Simulation summary

Calculations on an In atom (bonded to 6 O; to 5 O without the defect; 3.27 Å from the defect) at an O vacancy holding one H (charge -1; as H on metal; the missing O was bonded to 1 In and 2 Ga; nearest metals Ga at 1.5 Å, In at 1.6 Å, Ga at 2.3 Å, Ga at 3.3 Å and In at 3.4 Å) in non-crystalline In-Ga oxide of metal composition In:Ga = 1:2 with r²SCAN (remark: not checked against measurements; a learned potential made the glass; metals trap two of the electrons, and in HSE06 such forms are almost never as stable as charge +1; without the cell's charged background, about 0.2 eV higher per unit of positive charge; with the core hole its sign may differ) yield an initial-state chemical shift of the In 1s binding energy from its mean in the defect-free film of 0.72 eV and an initial-state In 1s core-level binding energy shift relative to the same atom in the defect-free structure of 0.32 eV.

Calculations on an O atom (bonded to 3 In and 1 Ga; 3.67 Å from the defect) at two interstitial H from a split H2 (charge 0; as one H on metal and a hydroxyl; the metals nearest to either H are In at 1.7 Å, Ga at 2.5 Å, In at 2.7 Å, In at 2.8 Å and In at 3.0 Å) in non-crystalline In-Ga oxide of metal composition In:Ga = 2:1 with HSE06 on r²SCAN geometries (remark: such values missed their lab check; a learned potential made the glass) yield an electric quadrupole coupling constant C_Q of the O-17 nucleus of 2.01 MHz.